Calculated properties

Janus SnSSe | LDA | formation enthalpy -0.48 eV per atom
Cr2S2Se, sheet, two layers, turned 180°, S over Cr | PBE+D3(BJ) | DOS near EF (about ±0.2 eV) 0.670 states/eV per atom | spin polarization around the Fermi energy 14.57 % | maximum local spin moment 2.272 Bohr magnetons